DFT results

* MgNi$_{2}$ScY in I-4m2, lattice fixed to that of MgYScPt$_{2}$: PBEsol+DMFT largest long-lived d-shell local moment in the paramagnetic state 0.049 μB, largest instantaneous d-electron local moment 0.987 μB, m*/m$_{band}$ 1.119
* GaNb in Cmmm: PBEsol+DMFT largest long-lived d-shell local moment in the paramagnetic state 0.109 μB, largest instantaneous d-electron local moment 1.709 μB, m*/m$_{band}$ 1.099
* BaLaNi2Bi2 in P-3m1: PBEsol+DMFT largest long-lived d-shell local moment in the paramagnetic state 0.148 μB, largest instantaneous d-electron local moment 0.944 μB
* AgNiY$_{2}$ in Amm2: PBEsol+DMFT largest long-lived d-shell local moment in the paramagnetic state 0.054 μB, largest instantaneous d-electron local moment 0.997 μB, m*/m$_{band}$ 1.068
* TiPtTe4 in P-3m1: PBEsol+DMFT largest long-lived d-shell local moment in the paramagnetic state 0.236 μB, largest instantaneous d-electron local moment 1.565 μB, m*/m$_{band}$ 1.202
* RhNiCu in P3m1: PBEsol+DMFT largest long-lived d-shell local moment in the paramagnetic state 0.323 μB, largest instantaneous d-electron local moment 1.264 μB, m*/m$_{band}$ 1.708
* C54-titanium disilicide: PBEsol+DMFT largest long-lived d-shell local moment in the paramagnetic state 0.081 μB, largest instantaneous d-electron local moment 1.638 μB, m*/m$_{band}$ 1.097
* PdPtSi in F-43m: PBEsol+DMFT largest long-lived d-shell local moment in the paramagnetic state 0.019 μB, largest instantaneous d-electron local moment 0.755 μB, m*/m$_{band}$ 1.014
* Ga$_{3}$Ir$_{2}$Mg$_{3}$Rh in P-62m: PBEsol+DMFT largest long-lived d-shell local moment in the paramagnetic state 0.045 μB, largest instantaneous d-electron local moment 1.104 μB, m*/m$_{band}$ 1.015
* Ru2PtNi in Pmmm: PBEsol+DMFT largest long-lived d-shell local moment in the paramagnetic state 0.222 μB, largest instantaneous d-electron local moment 1.593 μB, m*/m$_{band}$ 1.321
* Zr2Rh2AsP in P-4m2: PBEsol+DMFT largest long-lived d-shell local moment in the paramagnetic state 0.017 μB, largest instantaneous d-electron local moment 1.195 μB
* N$_{2}$Ti$_{2}$VW in P4mm, lattice fixed to that of Ti$_{2}$TaWN$_{2}$: PBEsol+DMFT largest long-lived d-shell local moment in the paramagnetic state 0.921 μB, largest instantaneous d-electron local moment 2.011 μB, m*/m$_{band}$ 1.844